Formula & Space group & Case & Method & Remark & Result \\
\hline
CsScO2 & P63/mmc & - & TASK & - & hole mass (harmonic mean over directions) 1.128 m_e \\
Mg2HgZn2Te5 & I-4m2 & at 1.5 GPa & r2SCAN & - & volume 31 Å³ per atom \\
Mo3Ti2Ta & P4/mmm & - & PBEsol & - & volume 16 Å³ per atom \\
Al2Se5 & C2/m & - & LDA & without LO-TO splitting & top optical phonon 448 cm⁻¹ \\